Simulation summary

Calculations on an O vacancy plus N close to the interface between monoclinic-phase HfO₂(001) and amorphous SiO₂ (5.9 Å into the monoclinic HfO2 from interface 1) with HSE06 (remark: one site in one model; shallow levels aren't counted; a nearby site is lower; a lower state of another sort isn't counted; a more oxidized form may be more stable) yield a favoured charge state with the Fermi level at the valence band edge of monoclinic HfO₂ of 5 e and a lowest-energy charge state with EF at the CBM of monoclinic HfO₂ of -1 e.